Relaxed structures from a DFT study of Zn on Ga's site at the Ga core of the 30° Shockley partial in GaSb (F-43m)

They can include metastable forms and reference structures, such as a clean host or a free molecule. Learned potentials proposed many of the starting structures, and made any amorphous part.

The defect in the dipole's cell (Ga287Sb288Zn, charge -1), relaxed in r2SCAN:
576
Lattice="23.1983 -21.2788 1.0439 21.9976 21.2788 -0.9209 0 0 17.3492" pbc="T T T"
Sb 13.517 10.185 -0.388
Ga 31.076 11.064 -0.314
Sb 18.607 6.638 -0.197
Sb 26.133 6.62 -0.163
Ga 21.119 7.511 -0.162
Ga 28.63 7.499 -0.222
Sb 21.088 10.166 -0.176
Sb 28.594 10.152 -0.226
Ga 23.596 11.045 -0.171
Ga 16.045 11.055 -0.247
Sb 16.072 13.718 -0.219
Ga 26.094 14.587 -0.164
Sb 23.711 3.083 -0.076
Ga 18.674 3.985 -0.125
Ga 26.207 3.966 -0.104
Sb 23.594 13.702 -0.133
Ga 18.595 14.597 -0.143
Sb 26.121 17.243 -0.085
Sb 18.661 17.254 -0.057
Ga 21.182 18.153 -0.026
Sb 14.019 -0.48 0.149
Ga 23.83 0.43 0.053
Ga 16.462 0.452 0.058
Ga 14.037 -3.143 0.305
Ga 29.063 -3.097 0.263
Sb 31.691 -7.501 0.433
Sb 34.221 -3.875 0.428
Ga 11.61 -6.828 0.501
Ga 34.21 -6.556 0.535
Sb 11.628 -4.214 0.509
Sb 9.078 -7.582 0.641
Ga 6.608 -3.129 0.772
Ga 36.768 -3.03 0.923
Sb 6.652 -0.451 0.933
Ga 4.216 0.481 1.045
Sb 44.609 -0.46 1.183
Ga 42.134 0.442 1.243
Sb 4.566 3.123 1.304
Sb 36.933 -0.383 1.382
Ga 7.121 3.991 1.374
Sb 7.179 6.652 1.478
Ga 37.315 4.04 1.61
Sb 37.351 6.683 1.653
Ga 9.716 7.504 1.692
Sb 12.361 3.047 1.831
Sb 34.823 3.223 1.812
Ga 32.359 7.571 1.802
Sb 32.338 10.209 1.831
Ga 12.257 11.103 1.753
Ga 14.867 3.979 1.949
Sb 14.812 6.638 1.863
Sb 29.888 6.631 1.94
Sb 17.313 10.176 1.935
Sb 10.369 -0.673 2.005
Ga 29.955 3.973 2.001
Sb 22.376 6.624 2.016
Ga 17.332 7.518 1.957
Ga 24.879 7.502 2.006
Sb 24.844 10.156 1.995
Ga 27.343 11.035 1.951
Ga 19.83 11.053 1.99
Sb 19.843 13.71 2.028
Sb 27.332 13.687 1.985
Ga 22.353 14.595 2.047
Sb 32.511 -0.434 2.133
Sb 19.943 3.092 2.068
Sb 27.466 3.086 2.07
Ga 22.447 3.97 2.079
Sb 22.405 17.252 2.135
Ga 24.91 18.151 2.112
Sb 25.125 -0.455 2.217
Ga 20.096 0.443 2.243
Ga 27.616 0.431 2.177
Ga 22.762 -17.268 2.347
Sb 17.609 -0.449 2.289
Ga 12.737 0.44 2.262
Sb 20.261 -18.169 2.377
Sb 22.831 -14.612 2.428
Ga 25.34 -13.725 2.44
Ga 22.827 -6.642 2.44
Sb 22.768 -3.988 2.371
Ga 17.753 -3.102 2.396
Ga 25.271 -3.107 2.376
Ga 17.843 -13.714 2.491
Sb 17.85 -11.063 2.52
Sb 25.367 -11.067 2.472
Ga 20.347 -10.179 2.472
Ga 27.882 -10.185 2.519
Sb 20.326 -7.525 2.456
Sb 27.876 -7.526 2.493
Ga 15.313 -6.662 2.536
Sb 15.272 -4.007 2.482
Sb 30.353 -3.976 2.477
Ga 32.865 -3.048 2.53
Ga 30.392 -6.635 2.575
Ga 10.337 -3.263 2.615
Ga 34.807 0.708 2.649
Sb 32.941 -11.095 2.685
Ga 12.849 -10.222 2.661
Sb 12.834 -7.579 2.695
Sb 35.477 -7.498 2.739
Ga 7.825 -6.713 2.826
Sb 7.842 -4.07 2.886
Ga 38.011 -6.649 2.98
Ga 8.113 0.454 2.993
Sb 38.063 -3.989 3.064
Ga 40.613 -3.125 3.164
Sb 3.059 -0.46 3.22
Ga 0.587 0.454 3.285
Sb 40.89 -0.471 3.392
Ga 38.418 0.388 3.484
Sb 8.432 3.07 3.529
Sb 38.536 3.081 3.727
Ga 36.111 7.55 3.843
Ga 10.999 3.888 3.923
Sb 10.995 6.578 3.893
Ga 33.631 4.166 3.981
Sb 33.588 6.775 3.979
Ga 13.516 7.505 4.005
Sb 13.517 10.183 3.951
Ga 31.092 11.059 4.023
Sb 18.6 6.63 4.143
Ga 28.638 7.513 4.113
Sb 28.599 10.166 4.111
Ga 16.041 11.064 4.09
Sb 16.06 13.729 4.121
Sb 16.152 3.092 4.162
Sb 31.211 3.089 4.16
Ga 18.668 3.974 4.217
Ga 26.208 3.967 4.233
Sb 26.142 6.623 4.173
Ga 21.113 7.508 4.177
Sb 21.089 10.164 4.161
Ga 23.597 11.047 4.167
Sb 23.605 13.705 4.203
Ga 18.585 14.598 4.199
Ga 26.109 14.593 4.172
Sb 26.159 17.253 4.249
Ga 31.284 0.406 4.321
Sb 23.715 3.086 4.259
Sb 18.64 17.255 4.293
Ga 21.159 18.152 4.316
Sb 21.389 -0.451 4.398
Sb 28.808 -0.454 4.398
Ga 16.293 0.447 4.428
Ga 23.874 0.435 4.377
Sb 23.999 -18.16 4.509
Ga 26.519 -17.26 4.525
Ga 21.508 -3.103 4.53
Sb 13.792 -0.475 4.544
Ga 19.018 -17.277 4.566
Sb 19.08 -14.618 4.642
Sb 26.594 -14.603 4.613
Ga 21.578 -13.727 4.606
Sb 21.596 -11.068 4.638
Ga 24.102 -10.183 4.637
Sb 24.087 -7.527 4.618
Ga 19.073 -6.646 4.626
Ga 26.598 -6.649 4.646
Sb 19.017 -3.992 4.562
Sb 26.544 -3.994 4.568
Ga 14.01 -3.125 4.646
Ga 29.053 -3.099 4.611
Ga 29.117 -13.722 4.68
Sb 29.156 -11.058 4.702
Ga 16.602 -10.185 4.7
Sb 16.581 -7.535 4.69
Sb 14.118 -11.092 4.794
Ga 31.682 -10.174 4.826
Sb 31.698 -7.498 4.77
Ga 11.547 -6.652 4.848
Sb 34.247 -3.876 4.77
Ga 34.221 -6.559 4.869
Sb 11.523 -3.981 4.862
Sb 9.071 -7.572 4.979
Ga 6.669 -3.142 5.104
Ga 36.82 -3.077 5.241
Sb 6.921 -0.476 5.211
Ga 34.902 0.7 5.165
Ga 4.422 0.454 5.337
Sb 44.516 -0.458 5.548
Ga 42.037 0.446 5.625
Sb 4.595 3.112 5.631
Sb 37.191 -0.46 5.679
Ga 7.136 3.983 5.693
Sb 7.191 6.648 5.803
Ga 37.346 4.051 5.918
Sb 37.361 6.691 5.991
Ga 9.723 7.504 6.022
Sb 34.873 3.198 6.075
Ga 12.256 11.106 6.091
Sb 12.322 3.028 6.188
Sb 14.799 6.622 6.206
Ga 32.355 7.574 6.183
Sb 32.338 10.211 6.185
Ga 14.848 3.955 6.295
Ga 29.945 3.977 6.311
Sb 29.882 6.635 6.277
Ga 17.322 7.508 6.294
Ga 24.881 7.5 6.341
Sb 17.309 10.169 6.268
Sb 24.843 10.154 6.332
Ga 19.828 11.047 6.326
Ga 27.342 11.03 6.292
Sb 27.327 13.681 6.33
Sb 32.754 -0.373 6.424
Sb 19.949 3.092 6.404
Sb 27.459 3.086 6.409
Ga 22.451 3.97 6.417
Sb 22.379 6.624 6.352
Sb 19.845 13.705 6.361
Ga 22.356 14.594 6.379
Ga 24.918 18.157 6.435
Ga 20.122 0.443 6.54
Sb 22.412 17.252 6.46
Sb 17.643 -0.454 6.56
Sb 25.093 -0.458 6.579
Ga 27.573 0.431 6.557
Sb 20.246 -18.167 6.722
Ga 22.752 -17.266 6.689
Sb 22.765 -3.989 6.714
Ga 17.755 -3.107 6.72
Ga 25.268 -3.109 6.717
Sb 22.825 -14.609 6.768
Ga 17.851 -13.71 6.826
Ga 25.334 -13.716 6.78
Sb 25.368 -11.058 6.809
Ga 20.349 -10.178 6.813
Sb 20.324 -7.524 6.8
Sb 27.887 -7.514 6.83
Ga 22.825 -6.643 6.782
Sb 15.275 -4.012 6.802
Sb 30.38 -3.952 6.811
Ga 12.569 0.423 6.764
Sb 17.852 -11.059 6.86
Ga 27.885 -10.175 6.859
Ga 15.319 -6.666 6.861
Ga 30.408 -6.617 6.91
Ga 32.899 -3.009 6.86
Sb 32.943 -11.095 7.021
Ga 12.849 -10.228 6.962
Sb 12.838 -7.586 6.958
Sb 35.472 -7.495 7.083
Ga 10.307 -3.258 7.141
Ga 7.819 -6.723 7.173
Ga 38.004 -6.645 7.332
Sb 7.818 -4.084 7.261
Sb 38.046 -3.984 7.436
Ga 40.59 -3.114 7.515
Sb 3.11 -0.451 7.478
Ga 7.941 0.481 7.5
Ga 0.633 0.456 7.56
Sb 10.292 -0.666 7.753
Sb 40.779 -0.452 7.787
Ga 38.291 0.472 7.939
Sb 8.394 3.093 7.886
Sb 38.509 3.136 8.087
Sb 10.984 6.585 8.235
Ga 36.108 7.559 8.183
Ga 10.977 3.899 8.272
Ga 33.652 4.006 8.309
Sb 33.623 6.665 8.303
Ga 13.509 7.508 8.344
Sb 13.516 10.185 8.288
Sb 28.594 10.151 8.449
Ga 16.044 11.056 8.425
Ga 31.076 11.065 8.363
Sb 16.171 3.089 8.498
Sb 31.183 3.114 8.488
Sb 18.607 6.638 8.478
Sb 26.133 6.62 8.513
Ga 21.119 7.512 8.513
Ga 28.63 7.498 8.456
Sb 21.088 10.167 8.499
Ga 23.595 11.046 8.505
Sb 16.07 13.718 8.454
Sb 23.593 13.703 8.542
Ga 18.593 14.598 8.53
Ga 26.093 14.587 8.511
Ga 31.414 0.467 8.58
Sb 23.712 3.082 8.599
Ga 18.674 3.985 8.55
Ga 26.207 3.966 8.574
Sb 26.12 17.244 8.59
Sb 18.658 17.255 8.619
Ga 21.18 18.154 8.647
Sb 21.339 -0.451 8.748
Sb 28.913 -0.445 8.693
Ga 23.83 0.429 8.73
Ga 16.462 0.452 8.734
Sb 24.008 -18.161 8.837
Ga 26.528 -17.263 8.85
Sb 14.019 -0.481 8.825
Ga 19.012 -17.273 8.914
Sb 26.599 -14.606 8.941
Ga 21.576 -13.725 8.947
Sb 19.002 -3.988 8.901
Sb 26.556 -3.985 8.903
Ga 21.496 -3.103 8.868
Ga 29.068 -3.093 8.944
Sb 19.076 -14.613 8.984
Ga 29.124 -13.732 9.01
Sb 21.6 -11.067 8.976
Sb 29.157 -11.065 9.037
Ga 16.591 -10.188 9.039
Ga 24.105 -10.18 8.976
Sb 16.565 -7.535 9.031
Sb 24.095 -7.524 8.955
Ga 19.059 -6.643 8.966
Ga 26.606 -6.641 8.982
Ga 14.037 -3.144 8.98
Sb 14.094 -11.068 9.132
Sb 31.693 -7.498 9.11
Sb 34.233 -3.869 9.116
Ga 31.68 -10.174 9.162
Ga 11.61 -6.828 9.176
Ga 34.211 -6.552 9.212
Sb 11.628 -4.214 9.184
Sb 9.078 -7.582 9.316
Ga 6.608 -3.129 9.448
Ga 36.786 -3.016 9.599
Sb 6.652 -0.451 9.609
Ga 4.215 0.481 9.72
Sb 44.603 -0.459 9.852
Ga 42.126 0.442 9.918
Sb 4.566 3.123 9.979
Ga 7.121 3.991 10.049
Sb 36.919 -0.376 10.051
Sb 7.179 6.653 10.153
Ga 37.3 4.044 10.299
Sb 37.351 6.685 10.333
Ga 9.715 7.505 10.366
Ga 12.255 11.107 10.429
Sb 12.361 3.047 10.506
Sb 34.829 3.182 10.495
Sb 14.812 6.639 10.538
Ga 32.365 7.561 10.476
Sb 32.341 10.201 10.501
Ga 14.867 3.979 10.624
Sb 29.892 6.626 10.614
Ga 17.331 7.52 10.632
Sb 17.312 10.178 10.61
Ga 27.344 11.034 10.626
Sb 10.369 -0.674 10.68
Sb 19.944 3.092 10.743
Sb 27.47 3.084 10.744
Ga 29.961 3.967 10.69
Sb 22.377 6.624 10.691
Ga 24.88 7.501 10.682
Sb 24.844 10.156 10.669
Ga 19.829 11.054 10.665
Sb 19.84 13.712 10.703
Sb 27.332 13.687 10.66
Ga 22.351 14.596 10.722
Sb 32.554 -0.415 10.818
Ga 22.448 3.97 10.754
Sb 22.402 17.253 10.81
Ga 24.908 18.152 10.787
Sb 25.134 -0.455 10.888
Ga 12.736 0.44 10.937
Ga 20.097 0.443 10.918
Ga 27.629 0.429 10.852
Ga 22.759 -17.268 11.022
Sb 22.769 -3.987 11.045
Ga 25.272 -3.107 11.05
Sb 17.61 -0.449 10.964
Sb 20.258 -18.169 11.056
Sb 22.83 -14.612 11.103
Ga 25.339 -13.725 11.115
Sb 25.366 -11.067 11.147
Ga 20.347 -10.178 11.147
Sb 20.327 -7.525 11.13
Ga 22.828 -6.641 11.114
Ga 17.753 -3.102 11.07
Ga 17.842 -13.713 11.169
Sb 17.85 -11.062 11.195
Ga 27.881 -10.184 11.194
Sb 27.877 -7.526 11.167
Ga 15.313 -6.662 11.211
Sb 15.273 -4.007 11.157
Sb 30.359 -3.973 11.154
Ga 32.867 -3.03 11.211
Ga 12.849 -10.224 11.336
Ga 30.392 -6.631 11.252
Ga 10.337 -3.263 11.29
Sb 32.941 -11.094 11.36
Sb 12.834 -7.58 11.368
Sb 35.475 -7.493 11.418
Ga 7.826 -6.713 11.502
Ga 34.856 0.695 11.478
Sb 7.842 -4.07 11.562
Ga 38.01 -6.648 11.654
Sb 38.064 -3.992 11.741
Ga 8.113 0.455 11.668
Ga 40.61 -3.122 11.839
Sb 3.053 -0.458 11.893
Ga 0.579 0.454 11.959
Sb 40.888 -0.469 12.065
Ga 38.41 0.377 12.162
Sb 8.432 3.071 12.203
Sb 38.523 3.076 12.412
Ga 36.109 7.553 12.522
Ga 10.998 3.888 12.598
Sb 10.995 6.579 12.568
Sb 13.517 10.185 12.626
Ga 33.649 4.155 12.664
Sb 33.59 6.766 12.652
Ga 13.515 7.506 12.68
Ga 31.095 11.054 12.695
Sb 16.152 3.092 12.836
Sb 31.223 3.08 12.839
Sb 18.6 6.631 12.817
Sb 26.145 6.621 12.847
Ga 28.641 7.511 12.788
Sb 21.088 10.165 12.835
Sb 28.6 10.164 12.784
Ga 23.596 11.048 12.842
Ga 16.04 11.067 12.766
Sb 16.058 13.731 12.798
Ga 26.109 14.593 12.847
Sb 23.717 3.086 12.933
Ga 18.668 3.975 12.891
Ga 26.211 3.965 12.907
Ga 21.113 7.509 12.852
Sb 23.605 13.706 12.877
Ga 18.582 14.6 12.875
Sb 26.158 17.254 12.923
Ga 23.881 0.434 13.048
Ga 31.307 0.392 13.013
Sb 18.637 17.256 12.969
Ga 21.156 18.153 12.992
Sb 21.394 -0.45 13.071
Sb 28.822 -0.453 13.071
Ga 16.294 0.447 13.102
Sb 23.996 -18.161 13.184
Ga 19.001 -17.281 13.243
Ga 26.517 -17.261 13.2
Sb 19.018 -3.992 13.236
Sb 26.543 -3.996 13.241
Ga 21.509 -3.103 13.204
Sb 13.793 -0.475 13.219
Sb 19.078 -14.62 13.318
Sb 26.593 -14.604 13.288
Ga 21.575 -13.728 13.281
Sb 21.595 -11.069 13.313
Ga 24.101 -10.185 13.311
Sb 24.086 -7.529 13.292
Ga 26.596 -6.65 13.32
Ga 19.074 -6.645 13.301
Ga 14.01 -3.125 13.32
Ga 29.051 -3.098 13.285
Ga 29.116 -13.722 13.354
Sb 29.155 -11.058 13.377
Ga 16.602 -10.183 13.375
Sb 16.582 -7.534 13.364
Sb 31.698 -7.496 13.445
Sb 14.118 -11.09 13.47
Ga 31.681 -10.172 13.5
Ga 11.547 -6.653 13.522
Ga 34.216 -6.542 13.544
Sb 11.523 -3.982 13.536
Sb 34.249 -3.86 13.451
Sb 9.072 -7.576 13.652
Ga 6.669 -3.142 13.778
Ga 36.834 -3.061 13.917
Sb 6.919 -0.476 13.885
Ga 4.418 0.454 14.011
Zn 34.902 0.683 13.956
Sb 44.512 -0.458 14.225
Sb 37.17 -0.46 14.34
Ga 42.031 0.443 14.302
Sb 4.594 3.112 14.305
Ga 7.136 3.983 14.367
Sb 7.19 6.648 14.477
Ga 37.312 4.056 14.595
Sb 37.364 6.694 14.666
Ga 9.722 7.505 14.697
Sb 34.864 3.168 14.756
Ga 12.255 11.109 14.765
Sb 12.321 3.028 14.863
Sb 14.799 6.622 14.88
Ga 32.358 7.571 14.854
Sb 17.309 10.17 14.943
Sb 32.339 10.209 14.859
Ga 14.848 3.956 14.969
Ga 29.95 3.974 14.982
Sb 22.38 6.624 15.025
Sb 29.885 6.632 14.952
Ga 17.322 7.509 14.969
Ga 24.883 7.5 15.014
Sb 24.844 10.154 15.005
Ga 19.828 11.048 15.001
Ga 27.343 11.03 14.965
Sb 19.845 13.706 15.035
Sb 27.327 13.681 15.004
Sb 32.764 -0.37 15.129
Sb 19.95 3.092 15.078
Sb 27.462 3.085 15.084
Ga 22.452 3.97 15.09
Ga 22.356 14.595 15.053
Sb 22.412 17.252 15.134
Ga 24.918 18.157 15.11
Sb 17.644 -0.453 15.234
Ga 20.125 0.443 15.213
Ga 27.578 0.43 15.224
Sb 25.097 -0.458 15.253
Sb 20.241 -18.169 15.395
Ga 22.747 -17.268 15.364
Sb 22.822 -14.612 15.443
Sb 22.766 -3.989 15.388
Ga 17.756 -3.106 15.394
Ga 25.268 -3.109 15.39
Ga 12.569 0.423 15.438
Ga 17.85 -13.706 15.5
Ga 25.331 -13.719 15.454
Sb 17.854 -11.056 15.535
Sb 25.364 -11.062 15.484
Ga 20.35 -10.175 15.488
Ga 27.881 -10.18 15.533
Sb 20.325 -7.522 15.474
Sb 27.88 -7.522 15.504
Ga 15.319 -6.665 15.536
Ga 22.826 -6.642 15.456
Sb 15.276 -4.011 15.476
Sb 30.37 -3.967 15.483
Ga 32.871 -2.994 15.528
Ga 12.849 -10.227 15.637
Sb 12.838 -7.585 15.633
Ga 30.398 -6.626 15.583
Sb 32.943 -11.095 15.695
Sb 35.47 -7.493 15.754
Ga 7.82 -6.725 15.846
Ga 10.307 -3.259 15.815
Sb 7.818 -4.085 15.935
Ga 38.002 -6.643 16.011
Sb 38.045 -3.983 16.111
Ga 40.588 -3.113 16.193
Sb 3.109 -0.451 16.153
Ga 0.632 0.455 16.235
Ga 7.94 0.481 16.173
Sb 10.291 -0.666 16.426
Sb 40.783 -0.454 16.473
Ga 38.288 0.457 16.572
Sb 8.393 3.093 16.56
Sb 38.504 3.125 16.746
Ga 10.977 3.9 16.947
Ga 33.65 4.022 16.944
Sb 10.984 6.585 16.909
Ga 36.105 7.562 16.852
Sb 33.618 6.676 16.987
Ga 13.509 7.507 17.018
Ga 31.386 0.46 17.223
Sb 16.171 3.089 17.172
Sb 31.186 3.113 17.162
Sb 21.339 -0.451 17.423
Sb 28.895 -0.447 17.376
Sb 24.008 -18.161 17.511
Ga 26.527 -17.263 17.524
Ga 21.496 -3.103 17.543
Ga 19.005 -17.276 17.587
Sb 26.598 -14.606 17.615
Ga 21.574 -13.727 17.621
Sb 24.093 -7.526 17.63
Ga 19.06 -6.643 17.641
Sb 19.002 -3.988 17.576
Sb 26.551 -3.987 17.578
Sb 19.074 -14.616 17.657
Ga 29.124 -13.733 17.684
Sb 21.599 -11.069 17.651
Sb 29.156 -11.067 17.711
Ga 16.591 -10.186 17.713
Ga 24.104 -10.182 17.651
Sb 16.565 -7.533 17.706
Ga 26.603 -6.644 17.656
Sb 14.095 -11.066 17.808
Ga 31.68 -10.177 17.836
